First-principles data

Formula, Symmetry, Case, Functional, Remark, Electron effective mass [mₑ], observed
LiAlSnSe4, "I-4, No. 82", -, PBEsol, -, 0.22, -
OsTlBr6, R-3m, +0.75% uniaxial strain along [11-20], r²SCAN, doubtful, 2.08, -
In4SnSe4, "Pa-3, No. 205", -, HSE06, -, 0.13, -
BaSrSn4O6, "Amm2, No. 38", -, rSCAN, -, 0.22, -
SrAg2S2, I4/mmm, -, optB88-vdW, -, 0.14, -
moganite (SiO2), -, -3% uniaxial strain along [100], r²SCAN, -, 0.49, "SiO2 (amorphous): electron mass = 0.5 m_e (film, tunnelling effective mass, thermally grown thin oxide, Fowler-Nordheim tunnelling)"
CdZn6Se7, "R3m, No. 160", -0.75% biaxial strain in the (0001) plane, HSE06, -, 0.13, -
Sr2CN2H2, P-3m1, -, r²SCAN, -, 0.87, -
RbKNaSb, P-6m2, -, LDA, -, 0.12, -
C12H16NiO2S8, P-1, -, OFR2, -, 2.67, -
Mg3As2, "C2/m, No. 12", -, r²SCAN, -, 0.33, -
NaMnPO5, "P-1, No. 2", +1.5% shear strain between [001] and [010], PBEsol, doubtful, 2.20, -
Be2HgZnTeSe3, "Cm, No. 8", -1.6% biaxial strain in the (001) plane, PBEsol, -, 0.12, -
NiHgC6N6, "Fm-3m, No. 225", -, r²SCAN, -, 1.50, -
C8H8OS2, "P-1, No. 2", -, r²SCAN+D3(BJ), doubtful: the cell may not be fully relaxed, 4.38, -
MgAl2Se2S2, "P-4, No. 81", -, r²SCAN, -, 0.50, -
AgHgSI, "Pmma, No. 51", +1.6% biaxial strain in the (001) plane, LDA, -, 0.23, -
Ba2Al2O5, "Immm, No. 71", -, r²SCAN, -, 0.52, -
LiOsP2O6, R3m, -, r²SCAN, -, 1.92, -
GaAl2P3, Cc, -1% uniaxial strain along [100], r²SCAN, -, 0.34, -
Rb3AlF6, I4/mmm, -, vdW-DF-cx, -, 0.51, -
In3GaAl2Sb5P, "Cm, No. 8", -, PBEsol, doubtful: the gap is so narrow that the bands may be inverted, 0.03, -
C4H8N2O4, "C2/m, No. 12", +3.6% shear strain between [100] and [010], r²SCAN+D3(BJ), doubtful, 1.81, -
Sr4PbS5, "I4/mmm, No. 139", -, PBEsol, -, 0.21, -